r²SCAN run on CaCuAs [I41md], neutral As-on-Cu antisite defect (As(Cu)), 30-atom supercell, elemental reference states finished: ΔEf = 0.5 eV
r²SCAN+rVV10 run on NiGe(001) surface [P4/nmm], 19.2 Å thin film (remark: doubtful) finished: DOS within ~0.2 eV of EF = 0.467 states/eV per atom
HSE run on MgVO3 [Cmcm], Sb-for-Mg substitution (Sb(Mg)), 1 of 6 replaced finished: unit cell dimension a = 5.268 angstrom, unit-cell parameter b = 10.15 angstrom, unit cell dimension c = 5.243 angstrom, average bond length at the dopant site (5 nearest neighbors) = 2.249 angstrom, relative variation of the volume per atom = 1.342 %
r²SCAN run on Nb3Mo5 [Im-3m], neutral Mo-on-Nb antisite, 32-atom cell finished: DOS within ~0.4 eV of EF = 0.539 states/eV per atom
LDA run on WC-type MoN, Mg-for-Mo substitution (Mg(Mo)), 1 of 27 replaced (remark: doubtful: it includes the strain energy of another functional's geometry) finished: substitution energy E_sub = -1.4 eV
vdW-DF3-opt1 run on Sc6Au5Ga(010) surface [Cmmm], 14.3 Å thin film (remark: doubtful: it includes the strain energy of another functional's geometry) finished: surface energy per unit area = 1.3 J m-2
HSEsol run on ZrS3, Cl substituting for S (3-fold site) in a sheet, 8.33% Cl (remark: doubtful) finished: computed widest band gap in the vicinity of the Fermi level = 0.315 eV, net spin magnetic moment per cell = 0.333 μB, maximum local spin moment = 0.140 μB
PBEsol+DMFT run on Mn3Fe6Si2Ge [Immm] finished: computed band gap = 0.0 eV